Relaxed structures from a DFT study of one impact of a neutral 50 eV Ar atom on initially bare Si(100), with buckled dimers (p(2×2)), after adding 13.5 F per nm²; on a line that passes 1.53 Å from F 1.0 Å above the top and 1.74 Å from F 0.9 Å above the top

They can include metastable forms, forms that only their symmetry keeps from distorting, and reference structures, such as a clean host or a free molecule. Many lattices were held, and may come from another functional. Learned potentials proposed many of the starting structures, and made any amorphous part.

A slab after an impact (32 F, 32 H and 112 Si atoms), relaxed in r2SCAN with the first 64 atoms held:
176
Lattice="10.8715 10.8715 0 -10.8715 10.8715 0 0 0 24.9" pbc="T T F"
H -1.903 3.509 2
H 3.515 3.532 2.007
H -0.791 4.621 2
H 4.622 4.638 2.007
H -4.622 6.233 2.007
H 0.791 6.251 2
H -3.515 7.339 2.007
H 1.903 7.362 2
H -7.338 8.945 2
H 3.533 8.945 2
H -1.92 8.968 2.007
H 8.951 8.968 2.007
H -6.227 10.056 2
H -0.814 10.074 2.007
H 4.644 10.056 2
H 10.057 10.074 2.007
H -10.057 11.669 2.007
H -4.644 11.687 2
H 0.814 11.669 2.007
H 6.227 11.687 2
H -8.951 12.775 2.007
H -3.533 12.798 2
H 1.92 12.775 2.007
H 7.338 12.798 2
H -1.903 14.381 2
H 3.515 14.404 2.007
H -0.791 15.492 2
H 4.621 15.51 2.007
H -4.622 17.105 2.007
H 0.791 17.123 2
H -3.515 18.211 2.007
H 1.903 18.234 2
Si 0 0 2.928
Si -2.718 2.718 2.928
Si 2.718 2.718 2.928
Si -5.436 5.436 2.928
Si 0 5.436 2.928
Si 5.436 5.436 2.928
Si -8.154 8.154 2.928
Si -2.718 8.154 2.928
Si 2.718 8.154 2.928
Si 8.154 8.154 2.928
Si -5.436 10.872 2.928
Si 0 10.872 2.928
Si 5.436 10.872 2.928
Si -2.718 13.589 2.928
Si 2.718 13.589 2.928
Si 0 16.307 2.928
Si -1.359 1.359 4.287
Si -4.077 4.077 4.287
Si 1.359 4.077 4.287
Si -6.795 6.795 4.287
Si -1.359 6.795 4.287
Si 4.077 6.795 4.287
Si -9.513 9.513 4.287
Si -4.077 9.513 4.287
Si 1.359 9.513 4.287
Si 6.795 9.513 4.287
Si -6.795 12.231 4.287
Si -1.359 12.231 4.287
Si 4.077 12.231 4.287
Si -4.077 14.948 4.287
Si 1.359 14.948 4.287
Si -1.359 17.666 4.287
Si -0.041 2.775 5.627
Si 0.016 8.141 5.552
Si -2.737 10.893 5.606
Si 8.168 10.854 5.636
Si -5.443 13.589 5.593
Si -0.009 13.599 5.632
Si 5.429 13.598 5.614
Si 2.731 16.295 5.635
Si 0.009 19.006 5.552
Si 2.713 5.421 5.652
Si -2.737 5.452 5.706
Si -5.443 8.148 5.65
Si 5.431 8.144 5.659
Si -8.154 10.899 5.683
Si 2.739 10.871 5.701
Si -2.71 16.302 5.699
Si -1.298 9.535 6.827
Si 1.31 6.814 6.941
Si 6.746 12.195 6.935
Si 1.28 17.628 6.895
Si -1.276 20.339 6.92
Si 1.347 1.487 6.974
Si -6.765 9.509 7.025
Si -4.111 12.252 6.954
Si 1.359 12.296 7.006
Si -6.785 14.894 6.977
Si 4.153 15.002 7.007
Si -1.377 4.071 7.084
Si -4.131 6.808 7.091
Si 6.794 6.821 7.054
Si 4.099 9.461 7.092
Si -1.329 14.915 7.065
Si -0.092 0.159 8.208
Si -2.654 8.262 8.196
Si -0.034 10.876 8.248
Si 2.684 18.919 8.161
Si 5.395 5.395 8.342
Si 2.784 13.648 8.318
Si 8.01 13.564 8.312
Si -2.593 19.03 8.331
Si 2.727 2.736 8.443
Si 0.038 5.465 8.408
Si 2.624 8.106 8.376
Si 5.542 10.802 8.424
Si -5.398 10.894 8.383
Si -2.748 13.54 8.359
Si 0.073 16.277 8.402
Si 5.425 16.306 8.57
F -9.911 10.444 9.314
Si -3.491 10.025 9.493
Si -1.778 11.753 9.545
Si 9.05 11.853 9.487
Si 1.879 4.628 9.642
Si 3.612 6.321 9.578
Si -1.29 6.993 9.588
Si 7.499 9.984 9.592
Si 4.014 12.12 9.581
Si 1.906 15.409 9.639
Si 3.46 17.233 9.568
Si 1.173 9.48 9.682
Si -4.155 14.858 9.689
Si -1.308 17.614 9.738
Si -6.907 12.057 9.756
Si 6.717 14.773 9.832
Si 2.193 19.184 10.404
F -2.463 6.202 10.526
Si 2.309 11.151 10.802
F 1.247 12.37 10.839
Si -2.965 16.443 10.914
Si -0.541 8.612 11.049
Si -5.479 13.412 11.002
Si 5.244 13.407 11.007
F 4.759 8.806 11.083
Si -7.668 10.294 11.211
Si -0.171 19.085 11.163
Si -2.242 4.311 11.252
F -4.025 17.608 11.258
Si 4.013 7.473 11.572
Si -2.679 9.641 11.633
Si 8.67 9.6 11.621
Si 9.304 11.798 11.838
Si 1.519 4.536 11.941
Si -1.649 11.683 11.946
F -4.545 12.425 11.856
F 4.333 14.411 11.863
F -6.341 9.946 12.035
Si 1.624 15.36 11.989
F 2.589 7.976 12.063
F 5.872 12.391 12.064
F -6.284 14.298 12.061
F 2.723 10.848 12.3
F -8.701 10.88 12.269
F -2.478 15.814 12.285
F 0.223 16.075 12.26
F 0.28 5.388 12.449
F 1.431 3.062 12.476
F -0.008 8.14 12.481
F 8.317 12.894 12.474
F -0.217 1.136 12.627
F -2.846 4.779 12.665
F 2.75 5.215 12.676
F -3.34 8.627 12.676
F -0.255 11.393 12.665
F -2.141 13.013 12.656
F 2.705 16.296 12.657
F 4.772 6.936 12.839
F 8.123 8.704 12.841
F 1.574 14.033 12.839
Si 0.036 18.767 13.473
F 1.513 18.353 13.853
F -0.159 20.229 14.066
F -0.948 17.801 14.235
